Compound & Space group & Case & Method & Remark & Result & measured \\
\hline
amorphous Si3N4 with 4.3 NH2 and 4.3 NH per nm² & - & reaction N-H* + HfCp(NMe2)3 → N-Hf(C5H5)(NMe2)2* + HNMe2 (HfCp(NMe2)3 = (cyclopentadienyl)tris(dimethylamido)hafnium) at a full inhibitor layer of acetylacetone (enol) (bound by Hacac + NH2* → C5H7O2* + NH3; 3.4 per nm²), less one molecule per cell,, 1.16 nm² cell & ωB97M-V//r2SCAN+rVV10 & not checked against measurements; its edge-sharing tetrahedra may be unusually reactive; one patch of a glass that a learned potential made; the slab has a lower form & reaction energy to the fully separated products, referenced to the separated reactants 0.37 eV & - \\
hydroxylated α-cristobalite SiO2(101) with 4.9 single silanols per nm² & - & reaction O-Hf(NEt2)3* + H2O + H2O → O-Hf(NEt2)2(OH)* + HNEt2 + H2O (co-reactant's ligand exchange; following O-H* + Hf(NEt2)4 → O-Hf(NEt2)3* + HNEt2; the grafted Hf is bonded to one O and one OH of the surface), A = 1.63 nm² per surface cell & ωB97M-V//r2SCAN+rVV10 & not checked against measurements; other bonds change too & reaction energy with both reactants and products at infinite separation -1.42 eV; E(adsorbed products) − E(separated reactants), before desorption -2.03 eV; E_des (both gaseous products together) 0.61 eV & - \\
amorphous InGaZnO_x (In/Ga/Zn molar ratio 2/1/1) & - & In atom (bonded to 5 O; 3.93 Å from the defect) at an O vacancy (charge 0; the missing O was bonded to 1 In, 1 Ga and 1 Zn; nearest metals Ga at 1.5 Å, In at 1.9 Å, Zn at 2.5 Å, Ga at 3.4 Å and Zn at 3.5 Å) & r2SCAN & not checked against measurements; a learned potential made the glass; with the core hole its sign may differ & initial-state indium 1s core-electron binding energy minus its mean value in the film without defects -0.05 eV; initial-state In 1s core-level binding energy shift relative to the same atom in the defect-free structure -0.05 eV & - \\
zinc blende Ge0.5Si0.5 & - & Co substitutional on Ge (CoGe) & r2SCAN & - & Co–Si nearest-neighbour bond length for charge +1 2.24 Å; distance of the Co atom from the lattice site, charge +1 0.11 Å; Co–Si nearest-neighbour bond length for charge 0 2.23 Å; distance of the Co atom from the lattice site, charge 0 0.03 Å; Co–Si nearest-neighbour bond length for charge -2 2.16 Å; distance of the Co atom from the lattice site, charge -2 0.20 Å & - \\
clean TiO2 anatase (101) & - & ordered monolayer of the phosphonic acid C11H25O3P (R-PO(OH)2 → RPO3H* + H*, R = undecyl, H* on a surface anion) & rev-vdW-DF2 & not checked against measurements; a small difference, which magnifies errors; at one density or more, protons moved, so the layer isn't quite the equation's product & ΔE per added molecule (3.45 → 5.17 molecules/nm², ΔE < 0 favorable) -2.2 eV & - \\
amorphous InGaZnO4 quenched at 3 K/ps & - & O atom (bonded to 1 Ga and 2 Zn; 1.76 Å from the defect) at interstitial H (charge -1; as a hydroxyl; nearest metals Zn at 2.2 Å, In at 2.6 Å, Ga at 2.6 Å, In at 2.7 Å and In at 2.8 Å) & r2SCAN & not checked against measurements; a learned potential made the glass; metals trap two of the electrons, and in HSE06 such forms are almost never as stable as charge +1; includes a lasting rearrangement of the glass; without the cell's charged background, about 0.2 eV higher per unit of positive charge; with the core hole its sign may differ & initial-state oxygen 1s core-electron binding energy minus its mean value in the film without defects -0.01 eV; initial-state O 1s core-level binding energy shift relative to the same atom in the defect-free structure 0.28 eV & - \\
CHCCHCCCHCO* dissociation into CHCCHCCCH* and CO* on Ru(10-11) & - & - & optB88-vdW//rev-vdW-DF2 & the same calculation in rev-vdW-DF2 missed its lab check & transition-state energy relative to the adsorbed reactant 0.96 eV & - \\
beta-SiC & - & Be substitutional on Si (BeSi) & HSE06 & may be too deep & acceptor ionization energy (-1/0) 0.45 eV; (-1/0) charge transition level below the CBM 1.78 eV; (-2/-1) charge transition level above the VBM 1.24 eV; (-2/-1) charge transition level below the CBM 0.99 eV & SiC (6H, P63mc): defect level above the valence band = 320 meV (for Be, acceptor); SiC (phase not stated): defect level above the valence band = 0.42 eV (for Be, acceptor, first of two levels, simplified model analysis, Hall measurements), defect level above the valence band = 0.42 eV (for Be, Hall mobility, acceptor, one of two levels of double acceptor, simplified analysis, Hall measurements) \\
indium phosphide (InP) & - & Sb substitutional on In (SbIn), with 1 × 10²⁰ cm⁻³ of charge-neutral defects & r2SCAN + T-matrix and Boltzmann transport & this method missed its lab check & mean defect-induced phonon scattering rate at 0.5 THz 1.3 ns⁻¹; mean defect-induced phonon scattering rate at 1 THz 72 ns⁻¹; mean defect-induced phonon scattering rate at 1.5 THz 160 ns⁻¹; mean defect-induced phonon scattering rate at 2 THz 54 ns⁻¹; mean defect-induced phonon scattering rate at 3 THz 24 ns⁻¹ & - \\
ferroelectric o-phase (Pca21) Hf0.5Zr0.5O2 (001) layer between two grounded Ti-terminated TiN (111) contacts & - & 8 cation planes thick, ordered alloy, rock-salt TiN strained to fit the film, abrupt single-domain model, polarization counted from cubic fluorite, with 1/6 O removed for each outermost cation at its top interface, polarized toward the top interface & PBEsol on r2SCAN+rVV10 geometries & the same calculation in HSE06 missed its lab check; a band edge is near the Fermi level in r2SCAN+rVV10, so carriers may spill into the film & EC − EF at the interface that the polarisation points away from 0.70 eV; electron barrier height for polarization directed toward the interface 0.27 eV; hole Schottky barrier height with polarization pointing away from the interface 3.32 eV; hole Schottky barrier height with polarization pointing toward the interface 3.75 eV & - \\
gallium arsenide (GaAs) & #216 & slip by 1/6[11-2] on the (111) plane, glide set, ε∥ = −2% (biaxial, in the slip plane, tension positive) & PBEsol on r2SCAN geometries & not checked against measurements & unstable stacking fault energy γ_usf with relaxation only normal to the slip plane 1375 mJ/m²; generalized stacking fault energy (GSFE) at the end of the slip path, relaxed only normal to the fault plane 35.0 mJ/m² & - \\
gas-phase negative-ion formation process TeCl + e⁻ → Cl⁻ + Te & - & - & B2GP-PLYP-D3(BJ)//ωB97X-D3(BJ) & not checked against measurements & thermodynamic threshold (T = 0 K) -0.94 eV & - \\
tmm adsorbed on Si-terminated tetragonal MoSi2(112) & - & tmm: trimethylenemethane & optB88-vdW//rev-vdW-DF2 & the same calculation in rev-vdW-DF2 missed its lab check & reaction energy of formation from gaseous CH4 and gaseous H2 2.67 eV & - \\
the gas-phase reaction Se(NEt2)2 → SeH(NEt2) + EtN=CHMe & - & - & CCSD(T)//PBE0-D3(BJ) & not checked against measurements & ΔH(298 K) of reaction 30.6 kJ mol⁻¹ & - \\
Al,Ga-codoped t-ZrO2 (P42/nmc) with 3.12% Al and 3.12% Ga on the cation sublattice and 1.56% of O sites vacant for charge compensation & - & fully relaxed, single Zr30AlGaO63 SQS & LDA & the same calculation in r2SCAN+rVV10 missed its lab check & mean static dielectric constant at fixed strain 36.4; lowest principal low-frequency permittivity at constant strain, electronic plus ionic 21.4; median principal value of the static relative permittivity tensor, constant strain 41.8; greatest principal value of the static relative permittivity tensor at zero strain change 45.9 & - \\
GaN (space group P63mc) with 1.39% Ge occupancy of the N sites (6.1×10²⁰ Ge atoms per cm³) & - & neutral dopants arranged periodically, fixed undoped r2SCAN cell, without spin-orbit interaction & r2SCAN & not checked against measurements & calculated mean energy of the majority-spin Ge p level in the gap (above the valence band edge) 0.74 eV; calculated bottom of the majority-spin Ge p level in the gap (above the valence band edge) 0.64 eV; calculated top of the majority-spin Ge p level in the gap (above the valence band edge) 0.80 eV; electron filling of the majority-spin germanium p level in the bandgap 100 %; share on Ge of the majority-spin Ge p level in the gap 28 % & - \\
(Mg, O)-codoped zb-AlN (Mg on 2.08% of cation sites, O on 2.08% of anion sites) & - & fully relaxed, single Al47MgN47O SQS & r2SCAN+rVV10 & not checked against measurements & a 4.370 Å & - \\
an isolated pair of neutral Mg and Ta atoms & - & lowest electronic state found, spin-unrestricted & scalar-relativistic r2SCAN & - & S² expectation value at an internuclear distance of 0.6 Å 3.76; S² expectation value at an internuclear distance of 0.7 Å 0.78; S² expectation value at an internuclear distance of 0.8 Å 0.77; S² expectation value at an internuclear distance of 0.9 Å 0.78; S² expectation value at an internuclear distance of 1 Å 3.79; S² expectation value at an internuclear distance of 1.1 Å 8.77 & - \\
decomposition step of surface-bound cyclic C(CH2CH3)CH2CH2CHCHCH to cyclic C(CH2CH3)CH2CHCHCHCH plus adsorbed H on Mo(321) & - & - & RPBE//rev-vdW-DF2 & - & transition-state energy relative to the adsorbed reactant 0.58 eV; ETS relative to the gas-phase reactant -0.56 eV & - \\
Rh(EtCp)(cod) adsorbed on Rh(111) & - & cod: 1,5-cyclooctadiene & rev-vdW-DF2 & - & nearest surface Rh distance from adsorbate C 2.23 Å; length of the longest C-C bond within the adsorbed species 1.54 Å; max. Rh-C bond length (adsorbate) 2.37 Å & - \\
T-phase (P42/nmc) ZrO2 (101) film with 5 layers of metal ions and vacuum on both sides & - & indices for (a, b, c) = (3.6, 3.6, 5.2) Å, 1 H2O(ads) per 45 Å² on each side & PBEsol on r2SCAN+rVV10 geometries & the same calculation in r2SCAN+rVV10 missed its lab check & specific surface energy (mean of both faces, relative to the crystal and free H2O at 0 K) 0.63 J m-2; energy of adsorption on the initially bare film, per H2O (negative when energetically favoured) -1.594 eV & - \\
H interstitial in amorphous Ga-Zn-O (Ga:Zn = 2:1) & - & charge state -1, H forms a hydroxyl on an O with three Zn neighbours (1.94, 2.03, 2.10 Å), nearest other O 1.88 Å from H & r2SCAN & a learned potential made the glass; this method's wavenumbers just missed their lab check & ω(O-H), harmonic stretch 3340 cm-1; oxygen–hydrogen bond length 0.984 Å; q_Bader(H) 0.61 e & - \\
unsupported (111) nanosheet comprising 5 cationic layers of orthorhombic Pca21-Hf0.5Zr0.5O2 & - & polar axis c, Hf and Zr in alternate planes, with 1 × (O²⁻ added on the positive face and O²⁻ taken off on the negative face) per 45 Å² cell & PBEsol on r2SCAN+rVV10 geometries & not checked against measurements; it may have no barrier to the lower form; only metastable & E_vac(P+ face) − E_vac(P− face) 2.69 eV & - \\
amorphous In-Zn oxide (In:Zn = 1:2) & - & O atom (neighbours Zn at 2.02 Å (which has 5 O), Zn at 2.13 Å (5 O), In at 2.17 Å (5 O), In at 2.19 Å (5 O); 2.45 Å from the defect) at an O vacancy (charge 0; the missing O was bonded to 2 In and 3 Zn; nearest metals Zn at 2.0 Å, In at 2.0 Å, Zn at 2.1 Å, In at 2.2 Å and Zn at 2.5 Å) & HSE06 ΔSCF on r2SCAN geometries & not checked against measurements; a learned potential made the glass; it may ionize in a larger cell & O 1s core-level binding energy shift relative to the O average in the defect-free film -0.19 eV & - \\